We ran r2SCAN on LiMn₂GaN (P4/mmm, tetragonal) and found that its spin polarisation of a current along its best direction is 24 %, its largest altermagnetic splitting is 1.68 eV, its mean altermagnetic splitting is 0.429 eV and its lead of the best altermagnetic order over the best other is 87.4 meV per magnetic atom.
When FeVO₄-II is calculated with r2SCAN, the spin polarisation of a current along its best direction is 0.0 %, the largest altermagnetic splitting is 0.00 eV, the mean altermagnetic splitting is 0.000 eV and the lead of the best altermagnetic order over the best other is -6.2 meV per magnetic atom.